DFT results

Task: estimate the r2SCAN meta-GGA result for BaSrGeO4 (P212121).
Answer: volume 15.7 Å³ per atom

Q: What does the study of adsorption in HSE06 (starting from r2SCAN+rVV10's structures) give for the (001) face of VNiCuO$_4$ (Imma) (slab: large)?
A: The adsorption energy E$_{ads}$ of CO calculated with the HSE06 hybrid functional is -0.36 eV.

Task: estimate the the study of a defect (r2SCAN, against HSE06's band edges, with one trapped carrier's self-interaction removed) result for Li in an interstitial position ($\mathrm{Li_{i}}$) in Al$_2$BiYO$_6$ (Pmn2$_1$).
Answer: E$_f$(defect) at E$_F$ = (E$_V$ + E$_C$)/2 for the most favorable chemical potentials 3.39 eV and interstitial formation energy at mid-gap (elemental reference) 0.96 eV

Q: What does r2SCAN meta-GGA give for the (011) surface of MnP-type IrSi (Pnma)?
A: The ΔE_H$_2$O* (r2SCAN) is -0.75 eV, the ΔE_NH$_3$* (r2SCAN) is -1.25 eV and the r²SCAN relative adsorption energy ΔΔE_ads(H$_2$O − NH$_3$) is 0.50 eV.

Task: estimate the HSE06 hybrid DFT result for ordered Ba$_{2.5}$Sr$_{0.5}$In$_2$O$_6$ (Cmmm).
Answer: volume 16.9 Å³ per atom

Q: What does r2SCAN meta-GGA give for K2HF (R-3m)?
A: The volumetric mass density is 2.00 g/cm^3, the formation energy with respect to competing phases is 5 meV/atom and the cohesive energy (E$_{coh}$) is 2.83 eV atom⁻¹.

Task: estimate the r2SCAN meta-GGA result for the (100) face of PbPt$_8$ (I4/mmm).
Answer: surface energy γ 1.45 J m-2

Task: estimate the r2SCAN meta-GGA result for Ni$_5$Ta (Cmmm).
Answer: compression modulus 234 GPa

Q: What does r2SCAN meta-GGA give for Ga$_3$Co (P4$_2$/mnm)?
A: The compression modulus is 114 GPa.

Task: estimate the r2SCAN meta-GGA result for Ta2WCo2Au2 (I4/mmm).
Answer: volume 15.4 Å³ per atom

Q: What does PBE0 give for Al$_7$InYLu$_7$O$_{24}$ (P$\bar{1}$)?
A: The theoretical band gap E$_g$ is 7.78 eV.

Q: What does r2SCAN+rVV10 give for the (013) face of SnScBiO$_6$ (Pnc2)?
A: The semi-local DFT electron affinity (EA) is 5.99 eV and the depth of the valence band maximum below the vacuum level in semilocal DFT is 7.54 eV.

Task: estimate the r2SCAN meta-GGA result for Pt$_6$Ni$_5$ (R$\bar{3}$m).
Answer: heat of formation -0.09 eV atom⁻¹

Task: estimate the r2SCAN meta-GGA result for the (221) face of A15 AuZr$_3$ (Pm$\bar{3}$n).
Answer: work function 3.50 eV

Task: estimate the HSE06 hybrid DFT result for Al$_2$Sr$_2$S$_5$ (C2/c).
Answer: theoretical band gap E$_g$ 4.42 eV

Task: estimate the r2SCAN+rVV10 result for Ta$_2$TiSi$_6$ (C222).
Answer: magnetic moment per atom 0.00 μB per atom